Computed values

α-cristobalite SiO2(101) with 4.9 single silanols per nm², Hf atom (in C6H17HfN2O; bonded to O and 2 N, and to 2 O of the surface) of the adsorbed product of the step O-Hf(NEtMe)3* + H2O → O-Hf(NEtMe)2(OH)* + HNEtMe (earlier: Hf(NEtMe)4 binds at O-H and loses NEtMe as HNEtMe), coverage 0.61 per nm² by r2SCAN+rVV10 (remark: the product may have lower forms) -> d_Hf-O 2.01 angstrom, smallest bond length d(Hf–N) 2.01 angstrom, distance from Hf to its farthest bonded N neighbor 2.03 angstrom, minimum Hf–O bond distance to the substrate 1.98 angstrom, distance from Hf to the farthest surface O atom bonded to it 2.56 angstrom, z coordinate relative to the highest non-hydrogen atom of the slab without adsorbate 1.4 angstrom
NH₂- and NH-covered beta-phase Si₃N₄(0001) (6.0 and 6.0 per nm², respectively), Hf atom (in C13H17HfO; bonded to O and 10 C, and to N of the surface) of the adsorbed product of the step N-H* + Hf(MeCp)2Me(OMe) → N-Hf(MeCp)2(OMe)* + CH4, adsorption density 0.67 nm⁻² by r2SCAN+rVV10 (remark: the product may have lower forms) -> d_Hf-O 1.96 angstrom, smallest bond length d(Hf–C) 2.50 angstrom, distance from Hf to its farthest bonded C neighbor 2.63 angstrom, Hf–N bond length to the surface 2.08 angstrom, z coordinate relative to the highest non-hydrogen atom of the slab without adsorbate 2.2 angstrom